DFT results

Calculations on SeIBr (Cm) with DFT-r2SCAN yield a r2SCAN gap without the coupling of 0.93 eV.

With DFT-r2SCAN, we obtain for cubic La(BH<sub>4</sub>)<sub>3</sub> (Fm-3c) a r2SCAN gap without the coupling of 5.31 eV.

Calculations on trigonal RbLaCdCl<sub>6</sub> (P-31c) with DFT-r2SCAN yield a r2SCAN gap without the coupling of 4.90 eV.

Calculations on monoclinic RbSnBrF<sub>2</sub> (P2<sub>1</sub>/m) with DFT-r2SCAN yield a r2SCAN gap without the coupling of 3.49 eV.

With DFT-r2SCAN, we obtain for Al6(BO3)5F3 (P63/m) a r2SCAN gap without the coupling of 7.03 eV.

Calculations on tetragonal Cs<sub>3</sub>Sr<sub>2</sub>Cl<sub>7</sub> (I4/mmm) with DFT-r2SCAN yield a r2SCAN gap without the coupling of 5.72 eV.

With DFT-r2SCAN, we obtain for monoclinic Na<sub>2</sub>MgPt<sub>2</sub>O<sub>6</sub> (C2/m) a r2SCAN gap without the coupling of 2.39 eV.

With DFT-r2SCAN, we obtain for Cs3MoSe3 (C2/m) a r2SCAN gap without the coupling of 1.06 eV.

Calculations on monoclinic K<sub>2</sub>CeUN<sub>4</sub> (P2/m) with DFT-r2SCAN yield a r2SCAN gap without the coupling of 1.28 eV.

Calculations on rhombohedral ordered Cs<sub>0.5</sub>Rb<sub>0.5</sub>BF<sub>4</sub> (R-3m) with DFT-r2SCAN yield a r2SCAN gap without the coupling of 8.75 eV.

With DFT-r2SCAN, we obtain for Li2AgBiBr6 (C2) a r2SCAN gap without the coupling of 3.06 eV.

Calculations on triclinic Cs<sub>2</sub>U<sub>3</sub>O<sub>8</sub>(TeO<sub>3</sub>)<sub>2</sub> (P-1) with DFT-r2SCAN yield a r2SCAN gap without the coupling of 2.28 eV.

Calculations on NH4NO3 (P-421m) with DFT-r2SCAN yield a r2SCAN gap without the coupling of 3.69 eV.

Calculations on tetragonal Ti<sub>2</sub>OsPtSb<sub>2</sub> (I-42d) with DFT-r2SCAN yield a r2SCAN gap without the coupling of 1.07 eV.

Calculations on monoclinic Ba<sub>3</sub>B<sub>2</sub>Se<sub>6</sub> (C2/m) with DFT-r2SCAN yield a r2SCAN gap without the coupling of 2.13 eV.

Calculations on orthorhombic K<sub>3</sub>TaPo<sub>2</sub>Se<sub>2</sub> (Fmm2) with DFT-r2SCAN yield a r2SCAN gap without the coupling of 1.55 eV.

Calculations on triclinic Ag<sub>8</sub>GeTe<sub>6</sub> (P1) with DFT-r2SCAN yield a r2SCAN gap without the coupling of 0.12 eV. In the lab, Ag8GeTe6 (F-43m) shows an optical gap of 0.47 eV (295 K, absorption edge).

Calculations on tetragonal Ag<sub>2</sub>ScAlTe<sub>4</sub> (I-4) with DFT-r2SCAN yield a r2SCAN gap without the coupling of 1.59 eV.

Calculations on rhombohedral Sr<sub>2</sub>SeBr<sub>2</sub> (R-3m) with DFT-r2SCAN yield a r2SCAN gap without the coupling of 3.88 eV.

Calculations on cubic KAg<sub>3</sub>Mg<sub>4</sub>F<sub>12</sub> (Im-3) with DFT-r2SCAN yield a r2SCAN gap without the coupling of 3.06 eV.

With DFT-r2SCAN, we obtain for rutile-type CaBr<sub>2</sub> (P4<sub>2</sub>/mnm) a r2SCAN gap without the coupling of 4.99 eV.

Calculations on monoclinic C<sub>15</sub>H<sub>16</sub>N<sub>2</sub>O (Cc) with DFT-r2SCAN yield a r2SCAN gap without the coupling of 3.34 eV.

With DFT-r2SCAN, we obtain for rhombohedral Na<sub>2</sub>CaHf<sub>3</sub>O<sub>8</sub> (R3m) a r2SCAN gap without the coupling of 4.67 eV.

Calculations on monoclinic Ca<sub>2</sub>O(SO<sub>4</sub>) (C2/m) with DFT-r2SCAN yield a r2SCAN gap without the coupling of 4.02 eV.